Calculated properties

BaYb2NiO5 (Immm)
functional: optPBE-vdW
remark: 4f moments left out
net spin moment: 0.2 Bohr magnetons per atom

Mn3Ga2Al (Cmmm), (100) surface, 7.6 Å film
functional: r2SCAN
net spin moment: 1.7 Bohr magnetons per atom

NbFe4Pt5 (P4/mmm), (101) surface, 10.8 Å film
functional: MGGAC
net spin moment: 1.5 Bohr magnetons per atom

Li$_{2}$TlMnBr$_{6}$ (P$\bar{1}$), (100)-oriented surface, 15.6 Å thick film
functional: r2SCAN
net spin moment: 0.4 Bohr magnetons per atom

BaTaRhO$_{6}$ (P312), (11$\bar{2}$0)-oriented surface, 7.9 Å thick film
functional: r2SCAN
net spin moment: 0.1 Bohr magnetons per atom

CoCu (R$\bar{3}$m)
functional: r2SCAN
net spin moment: 0.9 Bohr magnetons per atom

UAsS (P4/nmm), (001)-oriented surface, 7.9 Å thick film
functional: PBEsol
net spin moment: 0.8 Bohr magnetons per atom

Co$_{3}$Ag$_{3}$Cu (R3m)
functional: LDA
net spin moment: 0.7 Bohr magnetons per atom

NpSeO$_{5}$ (P2$_{1}$/m)
functional: EV93
net spin moment: 0.1 Bohr magnetons per atom

chromia (Immm)
functional: HSE06
remark: not the ground state
net spin moment: 1.2 Bohr magnetons per atom

Na$_{2}$Li$_{2}$IrO$_{4}$ (C2/m), (001)-oriented surface, 6.0 Å thick film
functional: PBEsol
net spin moment: 0.1 Bohr magnetons per atom

Sc$_{4}$FeIn$_{3}$ (P4/mmm)
functional: r2SCAN
remark: doubtful
net spin moment: 0.1 Bohr magnetons per atom

CoAg$_{2}$Cu (R3m), (11$\bar{2}$0)-oriented surface, 4.1 Å thick film
functional: PBEsol
net spin moment: 0.4 Bohr magnetons per atom

Co$_{2}$PdNi$_{2}$, slab model of the (10$\bar{1}$1) surface, film thickness ~9 Å, plane indexed on the ordered lattice, Ru replacing the outermost Pd atoms
functional: AM05
net spin moment: 1.1 Bohr magnetons per atom

CoPt4Ni4 (I4/mmm), (100) surface, 4.0 Å film
functional: HSE06
net spin moment: 1.0 Bohr magnetons per atom

SrRuAlO$_{6}$ (P312), (11$\bar{2}$0)-oriented surface, 5.0 Å thick film
functional: PBEsol
net spin moment: 0.1 Bohr magnetons per atom